First-principles data

Crystal & Space group & Theory & Remark & Result \\
\hline
AgZnInS3 & Cm, no. 8 & optB88-vdW & - & calculated E_g (direct) 0.372 eV \\
Zr4CuGa & I422, no. 97 & PBEsol & - & bulk elastic modulus 117 GPa \\
ordered HgCuAs0.75P0.25 & I4mm, no. 107 & r²SCAN & without LO-TO splitting & highest-frequency Γ mode without LO–TO splitting 292 cm^-1 \\
W2Si3C5 & R3m & PET-OMAD-S (machine-learned potential) & - & elastic stiffness coefficient c44 61.25 GPa; ν (Hill average) 0.322; polycrystalline longitudinal sound velocity 6.832 km/s; aggregate shear-wave velocity V_S 3.503 km/s; elastic-constant Debye temperature T_D 521.4 K \\